| Crystal | Case | Method | Remark | Result |
|---|---|---|---|---|
| low-density non-crystalline InGaZnO4 (mass density 5.24 g/cm³) | nearest metal to an H on metal at interstitial H (charge -1) | HSE06 ΔSCF on r2SCAN geometries | not checked against measurements; a learned potential made the glass; some sites aren't minima in HSE06; some sites include a lasting rearrangement of the glass; most sites probably have a lower form | scatter (1σ) of the core-level Zn 2p binding-energy shift (over 12 sites where that is Zn) 0.33 eV |
| V_Se–C_Se vacancy–substitution complex, coplanar, in isolated monolayer 2H-WSe2 | - | HSE06 | such sites, shapes and spins missed their lab check | net spin moment (charge +1) 1 μB; distance from the C atom to its nearest neighbour, W (charge +1) 1.99 Å; Bader charge of the C atom (charge +1) -1.08 e; net spin moment (charge 0) 0.0 μB; distance from the C atom to its nearest neighbour, W (charge 0) 2.03 Å; Bader charge of the C atom (charge 0) -1.08 e |